DFT results

AuO (I4₁/a, no. 88)
functional: r2SCAN with the gap of HSE06, with independent particles
film's extinction coefficient k at 193 nm: 1.36
film's refractive index n at 193 nm: 2.29

ScSb₃Te₆ (R3̄m, no. 166)
functional: r2SCAN meta-GGA
electronic permittivity by r2SCAN: 20.68

(331)-oriented AgS surface (F4̄3m, no. 216)
functional: r2SCAN meta-GGA
remark: perhaps lowered by a distortion
surface energy: 0.13 J/m²

TaMg₂N₃ (Cmc2₁, no. 36)
functional: HSEsol
volume: 12.9 Å³ per atom

TcDyB₂ (Pnma, no. 62)
functional: r2SCAN+rVV10
density: 9.36 g/cm³
energy above competing phases: -41 meV/atom
states at Fermi level: 0.10 per eV per atom

Y₂SrB₁₅H₂ (I4/mmm, no. 139)
functional: r2SCAN, from the optical spectrum
plasma energy of the free electrons: 3.95 eV

Ba5Nb2O9 (I4/mmm), spin-orbit: if heavy
functional: phonons alone in r2SCAN, at 300 K
phonon-limited resistivity at 300 K in r2SCAN, with any correction for spin-orbit coupling: 28.67 μΩ cm
mean free path of electrons at 300 K in r2SCAN, with any correction for spin-orbit coupling: 12.2 nm

MoTaSm₅O₁₂ (C2, no. 5)
functional: r2SCAN meta-GGA
remark: without LO-TO splitting
top optical phonon: 774 cm⁻¹

RhSiSe (P2₁/c, no. 14)
functional: r2SCAN+rVV10
hole mass in the heaviest direction: 1.39 mₑ
holes' distance to the next band at their edge: 0.00 eV
holes' least distance to the next band, among the states near their edge: 0.00 eV
distance from the holes' edge to the other spin's: 0.00 eV

NaN3 (I4/mcm)
functional: r2SCAN, at 300 K with vibrations
volume at 300 K with vibrations by r2SCAN: 13.10 Å³ per atom

ReW₂Ti (F4̄3m, no. 216)
functional: r2SCAN meta-GGA
mean ε2 of the transitions between bands from 800 to 2500 nm: 37.0
mean absorption of a small sphere in water from 700 to 1350 nm: 4.5 μm² per μm³
mean absorption of a small sphere in water from 400 to 700 nm: 11.4 μm² per μm³

Sc2O (Pn-3m)
functional: r2SCAN+rVV10
net moment: 0.00 μB per atom